DFT results

Crystal	System	Functional	Remark	O(adsorbate)-Al(surface) bond distance [angstrom]	Smallest r(O–Ru) to a substrate atom [angstrom]	Longest O–Ru(surf) bond length [angstrom]	Height h above the top non-H atom of the adsorbate-free slab [angstrom]
clean RuAl(110) surface	O atom (bonded to Al and 2 Ru of the surface; one of 3 alike) of reacted O3 (split into 3 × O (on Al and Ru)), coverage 1.00 per nm²	r²SCAN+rVV10	other products may be lower	1.78	2.01	2.04	1.1